Simulation summary

Compound & Space group & Case & Functional & Remark & Result & measured \\
\hline
additional F atom in a-Ru50Ta50 & - & not ZPE-corrected, mean across cells & PBEsol on rescaled r2SCAN geometries & not checked against measurements; a learned potential made the glass & solution energy E_s per dissolved atom at the energetically preferred site, from F2 gas -1.86 eV & - \\
NiSi & Pnma & (011) surface, outer planes as cut: Ni2/Si2/Si2/Ni2 at depths of 0.0/0.8/1.7/2.5 Å, axes: 5.2 × 3.4 × 5.6 Å & rev-vdW-DF2 & not checked against measurements & work function Φ 4.7 eV & NiSi (Pnma): work function = 4.84 eV (approximate value) \\
the reaction H2* → 2 H* on Ir(111) precovered with 1.9 CH2CHCH2 per nm² & - & 1.03 nm² cell & r2SCAN+rVV10//rev-vdW-DF2 & the same calculation in rev-vdW-DF2 missed its lab check on clean surfaces' barriers; the saddle is mainly another motion than the bond's breaking & barrier height from the adsorbed reactant to the transition state 0.08 eV; transition-state energy relative to the separately adsorbed products 1.09 eV; E_TS − E(gas-phase reactant) -0.01 eV & - \\
zinc blende GaN doped with 50% Er on the cation sites & - & fully relaxed, single Ga24Er24N48 SQS & HSE06 on r2SCAN+rVV10 geometries & not checked against measurements & energy relative to the wurtzite phase 125.6 meV per formula unit & - \\